First-principles data

non-crystalline SnGaOx (Sn:Ga = 75:25) by r²SCAN+rVV10 (remark: a learned potential made the glass) -> density 6.359 g/cm³, Young's modulus 137 GPa, mean coordination of the cations 5.67, mean bond length 2.035 Å, formation energy -1.80 eV/atom
non-crystalline ScHfZrOx (Sc:Hf:Zr = 36:34:30) by r2SCAN (remark: a learned potential made the glass) -> static dielectric constant 21.5
non-crystalline TaTiAlSiOx (Ta:Ti:Al:Si = 32:31:27:10) by r2SCAN (remark: a learned potential made the glass) -> static dielectric constant 16.1
non-crystalline SnSiZnOx (Sn:Si:Zn = 80:10:10) by r²SCAN with HSE06's shift (remark: a learned potential made the glass) -> refractive index at 633 nm 2.027
non-crystalline hafnium titanium oxide (Ti/(Hf+Ti) = 0.39) by r²SCAN with HSE06's shift (remark: a learned potential made the glass) -> computed Tauc gap 4.31 eV, refractive index at 633 nm 2.224
amorphous Sb30Ge29Te22S19 by r²SCAN+rVV10 (remark: a learned potential made the glass) -> density 5.194 g/cm³, Young's modulus 28.3 GPa, mean coordination 2.91, mean bond length 2.638 Å, formation energy -0.00499 eV/atom
non-crystalline Sb–Te–Se (49 at.% Sb, 29 at.% Te and 22 at.% Se) by r²SCAN with HSE06's shift (remark: a learned potential made the glass; this method failed a lab check: Tauc gap, between like materials) -> computed Tauc gap 0.665 eV
amorphous B41Mg24Si21P14 oxide by r²SCAN+rVV10 (remark: a learned potential made the glass) -> density 2.388 g/cm³, Young's modulus 61.6 GPa, mean coordination of the cations 3.82, mean bond length 1.642 Å, formation energy -2.70 eV/atom
a-Fe–Si–B (72 at.% Fe, 12 at.% Si and 16 at.% B) by r2SCAN (remark: a learned potential made the glass) -> density 6.973 g/cm³, mean coordination 12.1, mean bond length 2.485 Å, formation energy -0.0453 eV/atom
non-crystalline As–Se–S (13 at.% As, 58 at.% Se and 29 at.% S) by r²SCAN with HSE06's shift (remark: a learned potential made the glass) -> refractive index at 1550 nm 2.466
non-crystalline SiNaTiOx (Si:Na:Ti = 83:12:5) by r²SCAN with HSE06's shift (remark: a learned potential made the glass) -> refractive index at 633 nm 1.480
amorphous Si20Ge18Te34.1Se27.9 by a learned potential -> density 4.182 g/cm³, number density 29.90 atoms/nm³, mean coordination 2.769
non-crystalline Ge–As–Se (40 at.% Ge, 17 at.% As and 43 at.% Se) by r²SCAN with HSE06's shift (remark: a learned potential made the glass) -> refractive index at 1550 nm 3.438
amorphous Hf55Si16Al15Zr14 oxide by r2SCAN (remark: a learned potential made the glass) -> static dielectric constant 14.9
non-crystalline Ge–Si–As–Se (19 at.% Ge, 22 at.% Si, 29 at.% As and 30 at.% Se) by r²SCAN with HSE06's shift (remark: a learned potential made the glass; this method failed a lab check: Tauc gap, between like materials) -> computed Tauc gap 0.948 eV
non-crystalline MgSiAlTaOx (Mg:Si:Al:Ta = 50:24:13:13) by r2SCAN (remark: a learned potential made the glass) -> computed gap with tail states 4.08 eV